Formula	Theory	Remark	Reaction energy (each species adsorbed separately) [eV]
cyclo[C(CH)CCCCHCH]* + * → cyclo[C(C)CCCCHCH]* + H* over Ru(10-15)	RPBE//rev-vdW-DF2	not checked against measurements	0.11